According to revPBE, a (11-20) slab of nickeline (nickel arsenide) (5.5-Å-thick slab) has a DOS within ~0.4 eV of EF of 0.667 states/eV per atom.

At the GGA-PBE level, Sr5Ca3 (space group I4/mmm) shows a DOS within ~0.4 eV of EF of 1.276 states/eV per atom.

At the GGA-PBE level, Mo_Ru in Al2CoRu (space group Fm-3m, No. 225) (sublattice concentration 1/8) shows a DOS within ~0.4 eV of EF of 0.505 states/eV per atom, a spin polarization near EF of -9.63 %, a net spin magnetisation per cell of 2.781 Bohr magnetons and a largest atomic spin magnetic moment of 0.941 Bohr magnetons.

According to GGA-PBE, P_C (site 2 of 4) in C4NbSi3 (space group P3m1, No. 156) (sublattice concentration 1/16) has a DOS within ~0.4 eV of EF of 0.214 states/eV per atom.